Simulation summary

Task: estimate the HISS result for KGaO2 in P63/mmc (on the lattice of KScO2).
Answer: calculated direct band gap 4.917 eV